First-principles data

- LiRa4Sb3O12 [Im-3m]: r²SCAN+SOC r2SCAN-calculated gap including spin-orbit effects 2.23 eV
- KTlPbS2 [C2/m, #12]: r²SCAN+SOC r2SCAN-calculated gap including spin-orbit effects 1.24 eV
- CaB5O8(OH)·H2O [P2_1/c, #14]: r²SCAN+SOC r2SCAN-calculated gap including spin-orbit effects 6.18 eV
- Sr5CaBr12 [C2/m, #12]: r²SCAN+SOC r2SCAN-calculated gap including spin-orbit effects 4.96 eV
- laurionite-type Pb(OH)I: r²SCAN+SOC r2SCAN-calculated gap including spin-orbit effects 2.63 eV
- Zn4InGaO7 [P6_3/mmc, #194]: r²SCAN+SOC r2SCAN-calculated gap including spin-orbit effects 1.52 eV; vs observed: Zn4InGaO7 (amorphous): optical gap 2.85 eV (298 K, nominal target composition, film Zn content differs, Tauc plot)
- AgAlSi2O6 [C2/c]: r²SCAN+SOC r2SCAN-calculated gap including spin-orbit effects 2.88 eV
- Sr(BF4)(PF6) [P-62m]: r²SCAN+SOC r2SCAN-calculated gap including spin-orbit effects 8.63 eV
- LaSiAs3 [Pna2_1, #33]: r²SCAN+SOC r2SCAN-calculated gap including spin-orbit effects 0.00 eV
- C12H12Cl3NO2 [P-1, #2]: r²SCAN+SOC r2SCAN-calculated gap including spin-orbit effects 1.05 eV
- C16H12O3 [P2_1, #4]: r²SCAN+SOC r2SCAN-calculated gap including spin-orbit effects 1.79 eV
- Ba2SrGe12O27 [C2, #5]: r²SCAN+SOC r2SCAN-calculated gap including spin-orbit effects 4.04 eV
- Li2CeI6 [P-31m, #162]: r²SCAN+SOC r2SCAN-calculated gap including spin-orbit effects 0.81 eV
- La2GeTaN5 [Cmc2_1, #36]: r²SCAN+SOC r2SCAN-calculated gap including spin-orbit effects 0.90 eV
- RbK2Mg2Cl7 [I4/mmm, #139]: r²SCAN+SOC r2SCAN-calculated gap including spin-orbit effects 5.62 eV
- ScSBr [Pmmn, #59]: r²SCAN+SOC r2SCAN-calculated gap including spin-orbit effects 2.34 eV
- RbLiSnAs2 [C2/m, #12]: r²SCAN+SOC r2SCAN-calculated gap including spin-orbit effects 0.25 eV
- Na2InAlS4 [I-4, #82]: r²SCAN+SOC r2SCAN-calculated gap including spin-orbit effects 3.26 eV
- RbGaThBr6 [P-31c, #163]: r²SCAN+SOC r2SCAN-calculated gap including spin-orbit effects 3.38 eV
- Rb2PbO3 [Pnma, #62]: r²SCAN+SOC r2SCAN-calculated gap including spin-orbit effects 1.88 eV
- KAlSe2 [C2/c, #15]: r²SCAN+SOC r2SCAN-calculated gap including spin-orbit effects 3.39 eV
- K2AuSb [Cmcm, #63]: r²SCAN+SOC r2SCAN-calculated gap including spin-orbit effects 1.12 eV
- LiBaP [P-6m2, #187]: r²SCAN+SOC r2SCAN-calculated gap including spin-orbit effects 1.06 eV
- cubic Rb2SnI6: r²SCAN+SOC r2SCAN-calculated gap including spin-orbit effects 0.14 eV